{"compound": "monoclinic zirconia", "space_group": "P21/c, #14", "system": "C-for-O substitution, O sublattice position coordinated by 3 Zr atoms, mean separation 2.09 Å, total spin magnetization 1 μB (charge state +1), 0 μB (charge state 0), metastable state of the 0 defect", "method": "HISS", "remark": "one charge is never the lowest (negative U); such barriers missed their lab check, and real ones can be far lower", "classical electron-capture energy barrier from the crossing of the configuration-coordinate curves, initial charge +1 [eV]": 0.20, "electron capture barrier from Marcus theory (initial charge state +1) [eV]": 0.16}
{"compound": "AlN(10-10), with one NH2 on each top Al and one H on each top N", "system": "surface N atom (bonded to 2 H and Al, and to B of the adsorbate; donating 2 H bonds to N; 0.1 Å above the adsorbate-free surface's top heavy atom) beside intact adsorbed BCl3, coverage 1.08 per nm²", "method": "PBEsol ΔSCF on r2SCAN+rVV10 geometries", "remark": "its lab check passed, but had no case like this", "EB(N 1s) (adsorbate-free surface E_vac = 0, calibrated to one experimental line) [eV]": 403.63, "N 1s BE shift from the substrate signal [eV]": 2.69}
{"compound": "hafnium oxide", "space_group": "Pca21, #29", "system": "Zr-Si pair (Zr_Hf–Si_Hf), charge -1, spin 1/2, about C1 symmetry, nucleus: O with 1 Si at 1.69 Å, 1 Hf at 2.08 Å and 1 Zr at 2.26 Å, 1.69 Å from the atom with the most spin", "method": "DFT-HSE06", "remark": "the electron may be partly the host's own", "isotropic part of the ¹⁷O hyperfine tensor [MHz]": -35.3, "electron–nuclear dipolar coupling constant T for ¹⁷O (A∥ = A_iso + 2T) [MHz]": -6.23, "electric quadrupole interaction constant eQV_zz/h of O-17 [MHz]": -3.52, "η": 0.89, "net unpaired spin inside the atomic Voronoi polyhedron [electrons]": 0.038, "s contribution to the site's PAW-sphere spin magnetisation [electrons]": 0.004}
{"compound": "amorphous In-Ga-Zn oxide (In:Ga:Zn = 3:1:1)", "system": "O atom (neighbours Zn at 1.99 Å (which has 4 O), In at 2.15 Å (5 O), In at 2.15 Å (5 O), In at 2.17 Å (6 O); 2.56 Å from the defect) at an O vacancy (charge 0; the missing O was bonded to 4 In; nearest metals In at 1.8 Å, In at 2.1 Å, In at 2.4 Å, In at 2.6 Å and In at 3.8 Å)", "method": "LAK ΔSCF on r2SCAN geometries", "remark": "not checked against measurements; a learned potential made the glass", "O 1s XPS binding energy shift vs. the mean over O atoms in the defect-free film [eV]": 0.08}
{"compound": "gas-phase dissociative electron attachment e⁻ + V(O)Et3 → VEt3 + O⁻", "method": "PBE0-D3(BJ)//ωB97X-D3(BJ)", "remark": "not checked against measurements", "thermochemical threshold at 0 K [eV]": 4.89}
{"compound": "a shorted capacitor of wurtzite Al0.67Sc0.33N (0001) between Ti-ended TiN(111) electrodes", "system": "8 cation planes thick, ordered alloy with zigzag chains of the rarer cation, rock-salt TiN strained to fit the film, abrupt single-domain model, polarized from bottom to top, with one N moved from the film's outermost layer into the electrode at the bottom interface, one per 55 Å², neutral cell, planes counted from the interface that the polarization points away from", "method": "r2SCAN+rVV10", "remark": "not checked against measurements; the electrode is strained by up to 5.6%", "out-of-plane polar displacement of cations relative to anions in cation layer 7 [Å]": 0.53, "out-of-plane polar displacement of cations relative to anions in cation layer 8 [Å]": 0.57}
{"compound": "wurtzite ZnS containing 33.3 at.% magnesium relative to total cations", "system": "0 GPa, one Zn32Mg16S48 quasirandom supercell, lowest of the unconstrained ferroelectric switching paths found, 48 formula units", "method": "r2SCAN+rVV10", "remark": "not checked against measurements", "ferroelectric switching energy barrier [meV per formula unit]": 73.8}
{"compound": "gas-phase addition TS for MoOCl4 + HF → Mo(OH)Cl4F", "system": "singlet reaction channel", "method": "ωB97X-D3(BJ)", "abs(ν_imag) [cm⁻¹]": 980, "Hirshfeld group charge Q of the atoms originating from the first reactant [e]": 0.08}
{"compound": "4H-silicon carbide", "system": "Si interstitial, 4H polytype, charge +1, spin 1/2, about C1 symmetry, nucleus: Si with 4 C at 1.87 to 1.89 Å, 2.93 Å from the atom with the most spin", "method": "PBEsol on HSE06 geometries", "remark": "this charge is never the stable one; probably depends on the cell's size; sensitive to the k-mesh", "net unpaired spin inside the atomic Voronoi polyhedron [electrons]": 0.026}
{"compound": "Ca adatom on a free-standing 1H-WS2 monolayer with a nearest-neighbour S divacancy in the top layer", "method": "HSE06+rVV10 on r2SCAN+rVV10 geometries", "remark": "the same calculation in r2SCAN+rVV10 missed its lab check", "energy at the top of the pass-through barrier, relative to the atom far from the sheet [eV]": 3.67, "ΔETS for passing through the sheet (ref. adatom on pristine sheet) [eV]": 4.63}
{"compound": "layered hexagonal (held flat) AlN with Mg on 12.5% of the cation sites and Hf on 12.5% of the cation sites, with the dopants filling adjacent basal planes in turn", "system": "stress-free, Al36Mg6Hf6N48 cell", "method": "DFT-PBEsol", "remark": "not checked against measurements", "a-axis lattice parameter [Å]": 3.420, "lattice constant c [Å]": 4.194}
{"compound": "In solute at the Σ13 (510)/[001] symmetrical tilt grain boundary of fcc Cu", "system": "solute on the Cu site 1.9 Å away from the interface plane, boundary area of 0.98 nm² per solute atom", "method": "DFT-r2SCAN", "remark": "this method missed its lab check", "energy of the segregated solute minus that of the solute on a substitutional site in bulk Cu [eV]": -0.36}
{"compound": "In-Ga-Zn oxide (amorphous, 3:1:2 metal atomic ratio)", "system": "H atom (neighbours Zn at 1.85 Å (which has 3 O), Zn at 1.88 Å (3 O), In at 2.04 Å (5 O); nearest O at 2.93 and 2.98 Å) at an O vacancy holding one H (charge +1; as H on metal; the missing O was bonded to 1 In and 2 Zn; nearest metals Zn at 1.9 Å, Zn at 2.0 Å, In at 2.1 Å, In at 3.3 Å and Ga at 3.4 Å)", "method": "HSE06 on r2SCAN geometries", "remark": "such values missed their lab check, which had only other elements; a learned potential made the glass", "quadrupolar coupling C_Q(²H) [MHz]": -0.032, "quadrupole asymmetry parameter η": 0.47}
{"compound": "elementary step MoOCl4(ads) + H(ads) → MoOCl3(ads) + HCl(ads) on tetragonal MoSi2(112) (Si termination) precovered with 7.3 H nm⁻²", "system": "surface cell area 1.24 nm²", "method": "harmonic transition-state theory on optB88-vdW//rev-vdW-DF2", "remark": "the same calculation in rev-vdW-DF2 missed its lab check on clean surfaces' barriers; the layer rearranges into a higher form than its reference, and a lower one may exist; the surface itself rearranges; the barrier may be too low, as DFT didn't follow the whole path; DFT didn't follow the whole path; may be too fast, as any rise to the separated fragments isn't counted; further bonds break past the saddle", "log10 of the forward reaction rate per site in s⁻¹ at unit coverages and 200 °C": -7.6, "log10 of the forward reaction rate per site in s⁻¹ at unit coverages and 300 °C": -4.0, "log10 of the forward reaction rate per site in s⁻¹ at unit coverages and 400 °C": -1.5}
{"compound": "indium gallium zinc oxide", "space_group": "R3m, #160", "system": "Ir-for-Zn substitution, ordered model, q = +3, n_def = 1×10²⁰ cm⁻³, without phonon-carrier scattering", "method": "PBEsol (partly with r2SCAN force constants) + T-matrix and Boltzmann transport", "remark": "the same calculation in r2SCAN missed its lab check on dopants that give free carriers; the defect's scattering is probably a little low; the real, disordered material conducts heat much less well", "mean phonon-defect scattering rate τ⁻¹ at a frequency of 0.5 THz [ns⁻¹]": 0.068, "mean phonon-defect scattering rate τ⁻¹ at a frequency of 1 THz [ns⁻¹]": 1.4, "mean phonon-defect scattering rate τ⁻¹ at a frequency of 1.5 THz [ns⁻¹]": 11, "mean phonon-defect scattering rate τ⁻¹ at a frequency of 2 THz [ns⁻¹]": 82, "mean phonon-defect scattering rate τ⁻¹ at a frequency of 3 THz [ns⁻¹]": 130, "mean phonon-defect scattering rate τ⁻¹ at a frequency of 4 THz [ns⁻¹]": 120}
{"compound": "ruthenium", "space_group": "Fm-3m, #225", "system": "[100] tensile test at a constant confining pressure of 4 GPa, other stresses relaxed, stress and strain measured from the hydrostatically compressed state", "method": "DFT-r2SCAN", "remark": "past the first instability in r2SCAN", "transverse strain ε_[010] under an applied tensile strain of 22.5% [%]": -5.0, "transverse strain ε_[010] under an applied tensile strain of 25% [%]": -5.5, "transverse strain ε_[010] under an applied tensile strain of 27.5% [%]": -5.9, "transverse strain ε_[010] under an applied tensile strain of 30% [%]": -6.4, "transverse strain ε_[010] under an applied tensile strain of 32.5% [%]": -6.8}
{"compound": "O vacancy near the interface of amorphous Al2O3 on monolayer MoS2", "system": "3-coordinated site (all Al) in amorphous Al2O3, 4.4 Å away from interface 1", "method": "r2SCAN+rVV10", "remark": "one site in one model; includes a wider rearrangement of the stack; not converged with the cell's size; a lower structure may be missing; the same calculation in HSE06 missed its lab check", "U_eff = E(q+1) + E(q−1) − 2E(q) at q = +1 [eV]": -0.27}
{"compound": "amorphous oxide of In and Ga in the atomic ratio 1:5", "system": "In atom (bonded to 6 O; 3.32 Å from the defect) at an O vacancy with one H 2.8 Å away (charge -1; as H on metal; the missing O was bonded to 3 Ga; the metals nearest to the vacant site are Ga at 1.5 Å, Ga at 1.7 Å, Ga at 2.2 Å, Ga at 3.2 Å and Ga at 3.3 Å)", "method": "HSE06 on r2SCAN geometries", "remark": "such values missed their lab check, which had only other elements; a learned potential made the glass; metals trap two of the electrons, and in HSE06 such forms are almost never as stable as charge +1", "nuclear quadrupole interaction constant C_Q(¹¹⁵In) [MHz]": -160}
{"compound": "reaction AlH(N(CH3)2)2* → Al(N(CH3)2)2* + H* on Al/Ru-terminated RuAl(110)", "method": "RPBE//rev-vdW-DF2", "remark": "the top lies below the separated reactants or products", "activation energy (Ea) relative to the adsorbed reactant state [eV]": 0.14, "TS energy vs. gas-phase reactant [eV]": -1.64}
{"compound": "In_Si substitutional defect near the amorphous SiO2–amorphous InGaZnO4 interface, model 2", "system": "4-coordinated site (all O) in amorphous SiO2, 3.0 Å away from interface 1", "method": "DFT-HSE06", "remark": "one site in one model; this method missed its lab check", "isotropic O-17 hyperfine coupling constant of the atom with the largest spin density, charge state 0 [MHz]": -85.1}
{"compound": "α-cristobalite SiO2(101) with 4.9 single silanols per nm²", "system": "Cu atom (in C5H7CuO2; bonded to 2 O, and to O of the surface) of the adsorbed product of the step O-H* + Cu(acac)2 → O-Cu(acac)* + Hacac, coverage 0.61 per nm²", "method": "HSE06 ΔSCF on r2SCAN+rVV10 geometries", "remark": "its lab check passed, but had no case like this; its calibration, in a metal, may not carry over; the product may have lower forms; less sure, as electrons probably drifted into a level that the hole pulls down; about the mean of a spin-split line; less sure for a transition metal in a compound", "EB(Cu 2p3/2) (adsorbate-free surface E_vac = 0, calibrated to one experimental line) [eV]": 940.05}
{"compound": "gaseous TaO2I", "system": "name: iododioxotantalum", "method": "G0W0@ωB97X-D3(BJ)//ωB97X-D3(BJ)", "remark": "not checked against measurements", "IE of occupied level 7, numbered from the top with degenerate levels merged [eV]": 12.8, "IE of occupied level 8, numbered from the top with degenerate levels merged [eV]": 13.1, "IE of occupied level 9, numbered from the top with degenerate levels merged [eV]": 13.5, "IE of occupied level 10, numbered from the top with degenerate levels merged [eV]": 21.3, "IE of occupied level 11, numbered from the top with degenerate levels merged [eV]": 27.6}
{"compound": "amorphous LaAlO3", "system": "reaction Al-O + NH3 → Al-NH2 + H-O of one molecule with one Al-O bond, at one 1.79 Å bond picked as typical, with the attacked Al bonded to 4 O, and the leaving O to 2 Al and 1 La at angles of 93° and 126° to the bond", "method": "PBE0-D3(BJ) on r2SCAN+rVV10 geometries", "remark": "barely checked against measurements; a learned potential made the glass; other bonds change too; probably about 0.2 eV too low, to judge by coupled cluster on molecules; the search is unsure in glasses with a metal; the attacked bond doesn't fully break; includes a lasting rearrangement of the glass", "barrier height ΔE‡ relative to the infinitely separated molecule and glass [eV]": 2.20}
{"compound": "Pb(C10H12N2O8)²⁻ ion in water solution", "system": "roughly trigonal prismatic, singlet, ligand bound by 2 amine N and 4 carboxyl O; ligand, in any protonation state: ethylenediaminetetraacetate", "method": "B3LYP-D4/C-PCM with 12 explicit outer waters", "mean coordination bond length ⟨Pb–O(carboxyl)⟩ [Å]": 2.602, "mean Pb–N_amine distance [Å]": 2.627, "number of H-bonds donated to outer-shell waters": 0.00, "hydrogen-bond number NHB (donor: outer waters, acceptor: solute)": 11}
{"compound": "sphalerite-type AlN with 4.17% Zn occupancy of the cation sites and 4.17% O occupancy of the anion sites", "system": "fully relaxed Al46Zn2N46O2 supercell, one special quasi-random structure", "method": "r2SCAN+rVV10", "remark": "not checked against measurements", "a-axis lattice parameter [Å]": 4.372}
{"compound": "clean CoSi2(111) surface with Si–Co–Si trilayer termination", "system": "C atom (bonded to 3 C and O) of intact adsorbed tBuOH, adsorbed at an areal density of 0.91/nm²", "method": "RPBE ΔSCF on r2SCAN+rVV10 geometries", "remark": "not checked against measurements", "core-level C 1s binding-energy shift (relative to C bonded to O and 3 C in gaseous tBuOH, after adding the adsorbate-free surface's work function) [eV]": -0.17}
{"compound": "amorphous oxide of Ga and Zn in the atomic ratio 1:5", "system": "Ga atom (with a share of the trapped electrons; neighbours O at 1.92, 2.01 and 2.02 Å; nearest metal Zn at 2.70 Å; 1.53 Å from the defect) at an O vacancy holding one H (charge -1; as H on metal; the missing O was bonded to 1 Ga and 2 Zn; nearest metals Ga at 1.5 Å, Zn at 1.5 Å, Zn at 1.9 Å, Zn at 3.1 Å and Zn at 3.2 Å)", "method": "DFT-r2SCAN", "remark": "not checked against measurements; a learned potential made the glass; it may ionize in a larger cell; metals trap two of the electrons, and in HSE06 such forms are almost never as stable as charge +1; without the cell's charged background, about 0.2 eV higher per unit of positive charge; with the core hole its sign may differ", "Ga 1s XPS binding energy shift (initial-state approximation) referenced to the mean of all Ga sites in the defect-free film [eV]": -0.17, "Ga 1s binding energy shift in the initial-state approximation, relative to the same atom without the defect [eV]": -0.02}
{"compound": "hydroxylated MgO(111), with 13.1 bridging OH per nm²", "system": "etch step *Mg + *OH + HF(g) + H2O(g) → *Mg-F + H2O(g) + H2O(g) (HF turning OH into H2O, with H2O as the proton's relay), 0.91 nm² cell", "method": "HSE06-D3(BJ)//r2SCAN+rVV10", "remark": "not checked against measurements", "coadsorption energy E_coads of both reactant molecules (negative = bound) [eV]": -1.23, "overall reaction energy (isolated reactants to isolated products) [eV]": -0.88}
{"compound": "rutile titanium dioxide", "system": "Os-for-Ti substitution, charge -1, spin 1/2, about C2h symmetry, nucleus: O with 2 Ti at 1.87 to 1.93 Å and 1 Os at 2.06 Å, 2.06 Å from the atom with the most spin, mean of 2 alike", "method": "PBEsol on HSE06 geometries", "isotropic part of the ¹⁷O hyperfine tensor [MHz]": -0.49, "electron–nuclear dipolar coupling constant T for ¹⁷O (A∥ = A_iso + 2T) [MHz]": 0.47, "electric quadrupole interaction constant eQV_zz/h of O-17 [MHz]": -3.78, "net unpaired spin inside the atomic Voronoi polyhedron [electrons]": 0.003}
{"compound": "amorphous oxide of In and Zn in the atomic ratio 1:3", "system": "O atom (bonded to 4 Zn; 2.52 Å from the defect) at interstitial H (charge -1; as H on metal; nearest metals Zn at 1.5 Å, Zn at 1.8 Å, Zn at 2.1 Å, Zn at 2.7 Å and Zn at 3.1 Å)", "method": "DFT-r2SCAN", "remark": "not checked against measurements; a learned potential made the glass; usually not the lowest form at this charge; without the cell's charged background, about 0.2 eV higher per unit of positive charge; with the core hole its sign may differ", "O 1s XPS binding energy shift (initial-state approximation) referenced to the mean of all O sites in the defect-free film [eV]": -0.37, "O 1s binding energy shift in the initial-state approximation, relative to the same atom without the defect [eV]": 0.00}
{"compound": "gas-phase formation of Ga(C2H5)2Br and C2H6 from Ga(C2H5)3 and HBr by protonolysis", "method": "ωB97X-D3(BJ)", "Ga-Br distance (new bond, first product) [Å]": 2.31, "Mayer bond index for the Ga-Br bond formed in the first product": 1.02, "Hirshfeld atomic charge of gallium in product 1 [e]": 0.49, "distance between the newly bonded H and C atoms in the second product [Å]": 1.10, "second-product Mayer bond order for the newly created H–C bond": 0.98}
{"compound": "In-Ga-Zn oxide (amorphous, 2:1:1 metal atomic ratio)", "system": "O atom (bonded to 3 In and 1 Ga; 2.41 Å from the defect) at an O vacancy holding one H (charge -1; as H on metal; the missing O was bonded to 1 In, 1 Ga and 1 Zn; nearest metals Ga at 1.5 Å, In at 1.9 Å, Zn at 2.4 Å, Ga at 3.4 Å and Ga at 3.6 Å)", "method": "DFT-r2SCAN", "remark": "such values missed their lab check; a learned potential made the glass; it may ionize in a larger cell; metals trap two of the electrons, and in HSE06 such forms are almost never as stable as charge +1", "NQCC C_Q for ¹⁷O [MHz]": 1.96, "quadrupole asymmetry parameter η": 0.19}